crystal	space group	system	functional	remark	result
Ga4Al2SbAs5	Cm	-	GGA-PBEsol	-	Sb–neighbour distance averaged over the 4 closest atoms 2.593 Å; As–neighbour distance averaged over the 4 closest atoms 2.469 Å
Au$_2$O$_3$ (010)	Fdd2	t$_{film}$ = 12.8 Å	HSE06@PBE	doubtful: the step to a band edge, which was taken from another method's bands, may not hold here	E$_{vac}$ − E$_{CBM}$ 6.3 eV
TaNbSi2C4	P3m1	neutral C vacancy (next to 3 Si and 1 Ta), 32-atom cell, from the pure elements	MACE-MPA-0 (machine-learned potential)	-	formation enthalpy 1.4 eV
ZrMoP (10$\bar{1}$0)	P$\bar{6}$2m	t$_{film}$ = 11.9 Å	GGA-PBEsol	doubtful	electronic DOS in a window of about ±0.2 eV centered on the Fermi energy 0.577 states/eV per atom
Hf$_2$TaC$_3$	P$\bar{3}$m1	-	SevenNet-l3i5 (machine-learned potential)	-	B$_0$ 266 GPa
Mg$_3$SeTe$_2$ (10$\bar{1}$0)	P6$_3$mc	t$_{film}$ = 3.9 Å	HSE06@PBE	-	E$_{vac}$ − E$_{CBM}$ 2.8 eV
alpha-CsReO4	I41/amd	(001) surface, 14.7 Å film	HSE06@PBE	-	E$_{vac}$ − E$_{CBM}$ 2.6 eV
SnGeO$_4$	Cmmm	-	GGA-PBEsol	-	calculated min. direct gap 0.920 eV
Hf$_3$TiN$_4$	Cmmm	tungsten on the hafnium site (site 1 of 2), with 16.7% tungsten	GGA-PBE	-	lattice constant a 6.278 Å; lattice constant b 8.904 Å; c-axis lattice parameter 3.155 Å; mean distance between the dopant and its 6 nearest neighbours 2.243 Å; volumetric strain based on volume per atom -1.746 %
Cs$_3$KAg$_4$O$_4$	Imm2	-	mBJ	-	directional harmonic mean hole mass ⟨1/m$_h$*⟩⁻¹ 1.787 mₑ
AlAs	-	thin film exposing the (110) face, ca. 14 Å thick, outermost arsenic exchanged for nitrogen	HSE	-	E$_{vac}$ − E$_{CBM}$ 4.5 eV
Mg$_2$SnGeO$_6$	R3	-	GGA-PBE	-	v$_t$ (polycrystal) 4.056 km/s; elastic-constant Debye temperature T$_D$ 608.1 K